Simulation summary

formula; space group; case; theory; result
K2IBr3; #12; -; r²SCAN; energy of formation -1.47 eV/atom
CuAg2Mg; #139; (110) plane strained biaxially by +2.4%; EAM (force field); lowest optical phonon at the zone centre (negative if imaginary) 96.52 cm⁻¹